rev-vdW-DF2 run on Al(N(CH3)2)3 adsorbed on Al/Sc-terminated Al3Sc(111) precovered with 2.0 Me-amd per nm², 2.03 nm² cell, Me-amd: N,N'-dimethylacetamidinate finished: shortest bond from adsorbate Al to surface Al = 2.76 Å, minimum bond length from adsorbed-species aluminum to surface scandium = 2.96 Å, minimum bond length from adsorbed-species nitrogen to surface scandium = 2.42 Å, minimum bond length from adsorbed-species nitrogen to surface aluminum = 2.07 Å, d_max(Al-N) within the adsorbate = 1.95 Å, d_max(C-N) within the adsorbate = 1.47 Å
rev-vdW-DF2 run on adsorbed Al(CH3)3 on Al-terminated Al3Ta(110) carrying 8.6 pre-adsorbed C per nm², surface cell area 1.4 nm² (remark: the surface itself rearranges; the layer rearranges into a lower form than its reference; an adsorbed state may be short-lived; it may split as it lands; the layer has a lower arrangement that the search missed; may include a further rebuilding of the surface) finished: shortest bond from adsorbate Al to surface Al = 2.65 Å, minimum bond length from adsorbed-species carbon to surface aluminum = 2.08 Å, d_max(Al-C) within the adsorbate = 2.26 Å
rev-vdW-DF2 run on Al(C2H5)2Cl adsorbed on Al-terminated D023-ZrAl3(110) (remark: some starts fell apart, so it may be short-lived) finished: shortest bond from adsorbate Al to surface Al = 2.75 Å, minimum bond length from adsorbed-species aluminum to surface zirconium = 2.86 Å, minimum bond length from adsorbed-species carbon to surface aluminum = 2.11 Å, minimum bond length from adsorbed-species chlorine to surface aluminum = 2.37 Å, d_max(Al-C) within the adsorbate = 2.48 Å, internal C-C bond length of the adsorbate = 1.53 Å
rev-vdW-DF2 run on Al(N(CH3)3) adsorbed on Al-terminated NiAl(100) finished: shortest bond from adsorbate Al to surface Al = 2.60 Å, r(Al–N) within the adsorbate = 2.08 Å, r(C–N) within the adsorbate = 1.48 Å